Computed values

PBE predicts that alpha-zinc phosphide (+1.6% axial strain along [100] at fixed cross-section) (remark: doubtful: the gap is so narrow that the bands may be inverted) has an electron effective mass m* of 0.14 m₀.
r²SCAN gives Al₅PAs₂Sb₂ in R3m, rhombohedral an electron effective mass m* of 0.36 m₀.
r²SCAN gives Ti₂Ni₂GaP in R3m, rhombohedral an electron effective mass m* of 1.01 m₀.
PBEsol gives Ba₂TiSnO₆ in Fm3̄m, cubic an electron effective mass m* of 0.47 m₀.
PBEsol gives MgZnPI in P3m1, trigonal (under 4 GPa) an electron effective mass m* of 0.19 m₀.
PBE gives Pb₂ZrSnO₆ in Pmm2, orthorhombic an electron effective mass m* of 0.46 m₀.
TPSS predicts that PbCdSe₂ in R3̄m, rhombohedral has an electron effective mass m* of 0.20 m₀.
BLYP predicts that ordered Hf₀.₇₅Zr₀.₂₅O₂ in P4̄m2, tetragonal ((100) biaxial strain, ε∥ = +1.6%, ε⊥ = 0) has an electron effective mass m* of 1.04 m₀.
r²SCAN predicts that YSc2InN4 in I4/mmm (+2.25% shear strain between [110] and [001]) has an electron effective mass m* of 0.36 m₀.
PBEsol predicts that InAl3P2As2 in R3m (-2.25% biaxial strain in the (0001) plane) has an electron effective mass m* of 0.32 m₀.
PBEsol predicts that Y₂ScGaN₄ in P2/m, monoclinic has an electron effective mass m* of 0.20 m₀.
r²SCAN gives MgCd₃S₂Se₂ in Amm2, orthorhombic an electron effective mass m* of 0.16 m₀.
r²SCAN gives Pt3ZnO6 in Cmmm an electron effective mass m* of 1.63 m₀.
r²SCAN gives Mg₃Cd₂Zn₃Te₈ in Cmm2, orthorhombic an electron effective mass m* of 0.15 m₀.
revPBE+D3(BJ) predicts that Li2BaMgP2O8 in P-3 has an electron effective mass m* of 0.49 m₀.
LDA gives Cs₂TaNbO₆ in P4/mmm, tetragonal an electron effective mass m* of 0.40 m₀.
r²SCAN gives cubic perovskite CsCdBr3 in Pm-3m an electron effective mass m* of 0.19 m₀.
PBE+D3(BJ) predicts that ordered AlSe₀.₇₅S₀.₂₅ in P3m1, trigonal has an electron effective mass m* of 0.48 m₀.
r²SCAN gives Sc3Ga2AlN6 in Cm an electron effective mass m* of 0.35 m₀.
r²SCAN gives ZnCdIn₄Se₈ in C2, monoclinic (+1% axial strain along [001] at fixed cross-section) an electron effective mass m* of 0.15 m₀.
LDA gives an isolated sheet of BiSbSe₃ (isotropic in-plane strain of +2.25%) an electron effective mass m* of 0.10 m₀.
LDA gives ordered In₀.₅Ga₀.₅Se in P6̄m2, hexagonal (remark: doubtful: the gap is so narrow that the bands may be inverted) an electron effective mass m* of 0.06 m₀.
PBE+D3(BJ) gives Mo₄S₃Se₂Te₃ in Pm, monoclinic (+2% isotropic strain within the (001) plane) (remark: doubtful) an electron effective mass m* of 0.61 m₀.
r²SCAN+rVV10 predicts that BaPb2Sn3O9 in P4/mmm (+3% uniaxial strain along [110]) has an electron effective mass m* of 0.24 m₀.